DFT results

PaLaN2Se [P2/m, no. 10] by r2SCAN+rVV10 -> density 8.15 g/cm³, cohesive energy 6.77 eV/atom
RuSi2 [Cmce] by r2SCAN -> density 6.25 g/cm³, energy above competing phases -47 meV/atom, cohesive energy 5.78 eV/atom
beta1-ThK2F6 by r2SCAN+rVV10 -> density 5.06 g/cm³, energy above competing phases -34 meV/atom, cohesive energy 5.44 eV/atom [experiment: density = 4910 kg/m³, or 4.91 g/cm³ (hexagonal)]
LuSi3 [Cmcm, no. 63] by r2SCAN+rVV10 -> density 6.09 g/cm³, energy above competing phases 96 meV/atom, cohesive energy 5.11 eV/atom, states at Fermi level 0.29 per eV per atom
cubic perovskite sodium tantalate by r2SCAN -> density 6.82 g/cm³, energy above competing phases 24 meV/atom, cohesive energy 6.39 eV/atom [experiment: NaTaO3 (perovskite type, Pnma): density = 7.119 g/cm³ (X-ray cell volume)]
LaYRu4 [F-43m] by r2SCAN -> density 9.55 g/cm³, energy above competing phases 77 meV/atom, cohesive energy 5.70 eV/atom, states at Fermi level 0.89 per eV per atom
GaAg3I4 [Pm-3m, no. 221] by r2SCAN+rVV10 -> density 6.44 g/cm³, energy above competing phases 123 meV/atom, cohesive energy 2.53 eV/atom, states at Fermi level 0.05 per eV per atom
TiAgNaF6 [P312, no. 149] by r2SCAN+rVV10 -> density 4.04 g/cm³, energy above competing phases 4 meV/atom, cohesive energy 4.65 eV/atom
CuK2CsSi4 [Ama2, no. 40] by r2SCAN -> density 2.52 g/cm³, energy above competing phases 30 meV/atom, cohesive energy 3.22 eV/atom
TiHf2GeO8 [I-4, no. 82] by r2SCAN+rVV10 -> density 8.06 g/cm³, energy above competing phases -2 meV/atom, cohesive energy 7.03 eV/atom
Hf2P3Se [P4mm, no. 99] by r2SCAN -> density 8.49 g/cm³, energy above competing phases 77 meV/atom, cohesive energy 5.31 eV/atom, states at Fermi level 0.17 per eV per atom
Pt3Ca [Pm-3m, no. 221] by PBE -> density 15.07 g/cm³, energy above competing phases 183 meV/atom, cohesive energy 5.20 eV/atom, states at Fermi level 1.10 per eV per atom
BaPr2S4 [P2/m] by r2SCAN -> density 4.05 g/cm³
WMgSr2N4 [I-4, no. 82] by r2SCAN -> density 5.68 g/cm³, cohesive energy 5.13 eV/atom
RbAu (rubidium auride) [Pm-3m, no. 221] by r2SCAN+rVV10 -> density 7.17 g/cm³, energy above competing phases 20 meV/atom, cohesive energy 2.56 eV/atom [experiment: density = 6.78 g/cm³ (CsCl type)]
Na3BN2 [C2/m, no. 12] by r2SCAN+rVV10 -> density 2.20 g/cm³, energy above competing phases 35 meV/atom, cohesive energy 3.85 eV/atom [experiment: Na3BN2 (monoclinic, P21/c): density = 2.1 g/cm³]
Hf3SrS6 [C2/m, no. 12] by r2SCAN -> density 5.61 g/cm³, energy above competing phases -7 meV/atom, cohesive energy 5.81 eV/atom, states at Fermi level 0.34 per eV per atom
SbSeS [P3m1, no. 156] by PBEsol -> density 5.35 g/cm³, states at Fermi level 0.54 per eV per atom
SbOF (antimony(III) oxyfluoride) [R3, no. 146] by PBE+D3 -> density 4.39 g/cm³
PdO2 (palladium dioxide) [R-3m, no. 166] by PBE -> density 5.42 g/cm³, energy above competing phases -64 meV/atom, cohesive energy 3.69 eV/atom [experiment: PdO2 (rutile, P42/mnm): density = 7.44 g/cm³ (powder, pycnometric)]
V2BC [Cmcm, no. 63] by r2SCAN -> density 5.69 g/cm³, energy above competing phases 44 meV/atom, cohesive energy 6.51 eV/atom, states at Fermi level 0.49 per eV per atom
Li3Ge4Cl11 [P-1, no. 2] by r2SCAN -> density 2.59 g/cm³, energy above competing phases 54 meV/atom, cohesive energy 3.16 eV/atom
NaAlSiS4 [I-4] by r2SCAN -> density 2.16 g/cm³, cohesive energy 4.16 eV/atom
RbIO3 (rubidium iodate) [R3m, no. 160] by r2SCAN -> density 4.62 g/cm³, energy above competing phases -114 meV/atom, cohesive energy 3.12 eV/atom [experiment: density = 4.56 g/cm³]
ThAg2Bi2 [P-3m1] by r2SCAN -> density 10.00 g/cm³, energy above competing phases 163 meV/atom, cohesive energy 3.49 eV/atom
BiSnCd2K [Cmcm, no. 63], NM calculation by r2SCAN -> density 6.24 g/cm³, cohesive energy 1.92 eV/atom, states at Fermi level 0.263 per eV per atom
Ga2CaP2 [R-3m, no. 166] by PBE -> density 3.74 g/cm³, energy above competing phases -32 meV/atom, cohesive energy 3.52 eV/atom [experiment: Ga2CaP2 (hexagonal, P63/mmc): density = 3.853 g/cm³ (single crystal, 200 K, X-ray density)]
ZrHg4Cl5 [Amm2, no. 38] by r2SCAN+rVV10 -> density 6.01 g/cm³, energy above competing phases 55 meV/atom, cohesive energy 2.72 eV/atom, states at Fermi level 0.08 per eV per atom
CuAsTe [P21/m] by rev-vdW-DF2 -> density 6.53 g/cm³, states at Fermi level 0.281 per eV per atom
CuPt3As8 [R-3, no. 148] by r2SCAN -> density 9.58 g/cm³, energy above competing phases 52 meV/atom, cohesive energy 4.05 eV/atom, states at Fermi level 0.31 per eV per atom
Cu3BaLi4 [P-62m, no. 189] by r2SCAN -> density 3.45 g/cm³, energy above competing phases 155 meV/atom, cohesive energy 2.38 eV/atom, states at Fermi level 0.58 per eV per atom
Na4H2O [R-3m, no. 166] by rev-vdW-DF2 -> density 1.68 g/cm³